formula  case  theory  remark  strontium-87 hyperfine tensor eigenvalue closest to zero [MHz]  ⁸⁷Sr principal hyperfine coupling constant of intermediate magnitude [MHz]  principal HFCC A(⁸⁷Sr), greatest in magnitude [MHz]
antiferrodistortive SrTiO$_3$  palladium substitutional on titanium (Pd$_\text{Ti}$), charge -1, spin 1/2, about C1 symmetry, nucleus: Sr with 12 O at 2.56 to 2.90 Å, 3.39 Å from the atom with the most spin  HSE  some of the distortion may be the host's own; the isotropic part lacks core polarization  0.42  0.54  0.55